r2SCAN gives Ca2RuB10 in Pbam, No. 55 an electron occupation of the 4d subshell per ruthenium atom of 7.1, an occupied Ru 4d band center relative to the Fermi level of -2.14 eV, an electron occupation of the 2p subshell per boron atom of 2.6 and an occupied B 2p band center relative to the Fermi level of -4.08 eV.

HSE06 predicts that AuV2S4 in Imm2, No. 44 has a calculated minimum direct band gap of 1.21 eV and a calculated band gap with SOC of 0.81 eV.